Simulation summary

| Crystal | Symmetry | System | Functional | Remark | Result |
|---|---|---|---|---|---|
| ReMoB2 | Amm2 | - | LDA | - | volume per atom 10 Å3/atom |
| TiRu2IrAl2 | Cmmm | - | optB88-vdW | without LO-TO splitting | highest-frequency Γ mode without LO–TO splitting 356 1/cm |
| HfMoS3Te | P3m1 | +0.8% (0001) biaxial strain | rVV10 | - | DOS near EF (about ±0.2 eV) 0.364 states/eV per atom; strain energy 1.684 meV per atom; mean in-plane stress σ∥ (positive = tensile) 1.481 GPa |
| KHBr2 | I4/mcm | - | PET-MAD-S 1.6 (machine-learned potential) | - | stiffness matrix element C44 5.96 GPa; Poisson's ratio from the Hill-averaged bulk and shear moduli 0.255; polycrystalline longitudinal sound velocity 2.849 km s⁻¹; isotropic aggregate VS 1.633 km s⁻¹; θD from elastic constants 178.5 K |
| Ba4Se3Te | Pmmm | - | PBEsol | - | static k value 14 |
| Sr4Te3 | R-3m | under 0.5 GPa pressure | r²SCAN | - | relative change in volume ΔV/V0 -1.777 % |
| Na2OsZnC6N6 | Fm-3m | - | MACE-MPA-0 (machine-learned potential) | - | volume per atom 19 Å3/atom |
| K3CrMo2O6 | C2/m | - | LDA | not the ground state; doubtful: it includes the strain energy of another functional's geometry | ΔEf -1.9 eV/atom |
| KTlI2 | R3m | +3% uniaxial deformation along [11-20] | r²SCAN | without LO-TO splitting | highest-frequency Γ mode without LO–TO splitting 107 1/cm |
| SnGePb6 | P3m1 | - | PBEsol | without LO-TO splitting | highest-frequency Γ mode without LO–TO splitting 159 1/cm |
| HfW2SiC4 | P3m1 | - | PBEsol | - | volume per atom 13 Å3/atom |
| Na2Mg2PSb | P4mm | - | M06 | - | calculated direct band gap 2.529 eV |
| Sc3C2 | P-3m1 | under 10 GPa pressure | HSE06 | - | DOS near EF (about ±0.2 eV) 0.184 states/eV per atom |
| Ba4SiGeO4Se4 | Pm | - | PBEsol | - | bulk modulus 43 GPa |
| Ag3Cu | Pm-3m | - | HSE06 | without LO-TO splitting | highest-frequency Γ mode without LO–TO splitting 171 1/cm |
| Mn2VAl3 | P4/mmm | - | MACE-MPA-0 (machine-learned potential) | - | VRH shear modulus G 68.90 GPa; isotropic Young's modulus in the Voigt–Reuss–Hill (VRH) scheme 178.0 GPa; stiffness matrix element C11 241.0 GPa; stiffness matrix element C12 53.32 GPa; stiffness matrix element C13 123.6 GPa; stiffness matrix element C33 203.4 GPa |